Ti2RuFe2IrGa2 [P-4m2] | GGA-PBEsol | magnetic moment 0.1 μB per atom
Co4HfAs2 (1 0 0) [P42/mnm, No. 136], 10.4 Å film | HSE06 hybrid DFT (remark: doubtful: it includes the strain energy of another functional's geometry) | E_surf 1.3 J/m^2
Nb4AsP3 [Pm, No. 6], Ge replacing As (site 2 of 2), 1 in 4 | r2SCAN meta-GGA | unit-cell edge length a 6.730 angstrom | length of lattice vector b 3.382 angstrom | c lattice constant 11.99 angstrom | mean dopant–neighbour distance over the 6 closest atoms 2.614 angstrom | change in average atomic volume 0.006 %
RhFeSrAs2 [I-4m2, No. 119] | HSE06 hybrid DFT | density of states within about 0.4 eV of the Fermi energy 0.294 states/eV per atom
Fe2PtPd [P2/m], Zn substituting for Pt, 1 in 8 | r2SCAN meta-GGA | density of states within about 0.4 eV of the Fermi energy 0.605 states/eV per atom | spin polarization near the Fermi level -59.34 % | net magnetic moment of the simulation cell (spin only) 55.33 μB | largest single-site spin moment (m_max) 3.262 μB
Mg4RbSb3 [R-3m, No. 166], neutral vacancy on the Mg sublattice (4-fold site), 32-atom cell, from the pure elements | rSCAN (remark: doubtful: it includes the strain energy of another functional's geometry) | defect formation energy 1.9 eV
SnAuAgSrS4 [C2, No. 5] | r2SCAN meta-GGA | electron band mass 0.38 mₑ
TiCuAl [P-6m2], (11-20) surface, 8.4 Å film | r2SCAN meta-GGA | E_surf 2.0 J/m^2